Computed values

Calculations on interstitial hydrogen near the interface between amorphous Al2O3 and monolayer MoS2 (1.0 Å into the amorphous Al2O3 from interface 1, bonded to 1 O at charge +1, bonded to 1 S at charge -1) with HISS (remark: one site in one model; shallow levels aren't counted) yield a stable charge state across the band gap of monolayer MoS2 of 1 e.